DFT results

We ran DFT (PBEsol) on HfVO₄ in No. 65 (uniaxially strained by +2.25% along [001]) and found that its longest V bond length in the first coordination shell is 1.983 Å and its average strain perpendicular to the loading direction is -0.825 %.
We ran DFT (PBE) on VRuO₄ in No. 65 (uniaxially strained by -1.2% along [001]) and found that its longest V bond length in the first coordination shell is 1.910 Å and its average strain perpendicular to the loading direction is 0.359 %.
When Ti5VO10 in Amm2 (+1% biaxial strain in the (001) plane) is calculated with DFT (PBEsol), the longest V bond length in the first coordination shell is 2.140 Å and the strain component in the direction normal to (001) is -1.284 %.